ZrPt$_{3}$Si$_{2}$ (No. 191) / HISS / average DOS within approximately ±0.2 eV of the Fermi level 0.556 states/eV per atom
ScZrTe (No. 129) / MACE-MPA-0 (machine-learned potential) / mean atomic volume 22.7 Å^3/atom
PtSnS$_{2}$Te$_{2}$ (No. 156) / DFT (LDA) (remark: doubtful: it relaxed to a cell whose proportions differ from the given one's by over 8%) / mean atomic volume 23.2 Å^3/atom
YZnGa$_{5}$ (No. 123) / DFT (LDA) / mean atomic volume 17.8 Å^3/atom
SrYAu$_{2}$Cu$_{2}$ (No. 164) / DFT (r2SCAN) / mean atomic volume 22.0 Å^3/atom
WNi$_{3}$Ga$_{2}$ (No. 123) / hybrid DFT (HSE06) / mean atomic volume 12.3 Å^3/atom
Mg3CuAg2 (P4/mmm) / DFT (PBEsol) / average DOS within approximately ±0.2 eV of the Fermi level 0.308 states/eV per atom / direction-averaged ω$_{p}$ 8.227 eV / basal-plane Drude plasma energy ħω_p 8.338 eV / c-axis unscreened plasma energy 8.000 eV / orientation-averaged ρλ product 9.099 10⁻¹⁶ Ω m² / basal-plane resistivity scaling figure of merit (ρ$_{0λ}$) 8.796 10⁻¹⁶ Ω m²
CoNi$_{2}$Al (No. 166) / rev-vdW-DF2 / net spin moment 0.54 μB/atom
YVOSe$_{2}$ (No. 12) / hybrid DFT (HSE06) / mean atomic volume 17.9 Å^3/atom
Hg$_{4}$ZnS$_{2}$Te$_{3}$ (No. 160) / r2SCAN+rVV10 / computed E$_{gap}$ 0.00 eV
Al$_{5}$P$_{3}$As$_{2}$ (No. 5) / DFT (r2SCAN) / lowest zone-centre optic mode frequency (negative when imaginary) 135.9 cm⁻¹ / mean clamped-ion dielectric constant 7.686 / isotropically averaged refractive index n(λ → ∞) 2.772
Ba3PbSn2O9 (P-3m1) / DFT (r2SCAN) / mean atomic volume 14.6 Å^3/atom
Mg$_{2}$Sc$_{2}$S$_{2}$Se$_{3}$ (No. 164), using the Mg$_{2}$Ga$_{2}$S$_{2}$Se$_{3}$ cell parameters / HSE06+D3 / lowest zone-centre optic mode frequency (negative when imaginary) -45.13 cm⁻¹
PbSn$_{4}$S$_{5}$ (No. 166) / DFT (PBEsol) / enthalpy of formation -0.48 eV atom⁻¹
ScZr2HgN (P4/mmm) / DFT (PBEsol) / bulk modulus K 148 GPa
V$_{8}$Au (No. 139) / DFT (LDA) / average DOS within approximately ±0.2 eV of the Fermi level 1.029 states/eV per atom